First-principles data

## Na2ZnGe2S6 (Cc)
AM05 results
remark: it relaxed far from the starting structure
cell length a: 7.490 Å
b lattice parameter: 12.424 Å
lattice constant c: 11.681 Å
beta: 103.48 degrees